The reaction [C4H7O]* + HfCp(NMe2)3 → NMe2* + [C4H7O]Hf(C5H5)(NMe2)2* (HfCp(NMe2)3 = (cyclopentadienyl)tris(dimethylamido)hafnium) at a full inhibitor layer of butanal (bound by butanal → C4H7O* + ½ H2; 4.0 per nm²) on bare W(110) slab (1.48 nm² cell) was studied in optB88-vdW//r2SCAN+rVV10 (remark: not checked against measurements; from a constrained structure, not a true saddle), where its transition-state energy (relative to the separated reactants) equals 3.81 eV and its activation barrier (from the adsorbed state) equals 4.65 eV.